Computed values

Within DFT (LDA), BaAlInPo₄ (I222) (remark: doubtful: it includes the strain energy of another functional's geometry) is found to have a mixing energy relative to BaAl₂Po₄ and BaIn₂Po₄ in the I422 structure of 1.861 meV per atom.